Computed values

When Ga2LaSiGe (P3m1, #156) is calculated with PET-OMat-S (machine-learned potential), the V/N is 23 Å³/atom.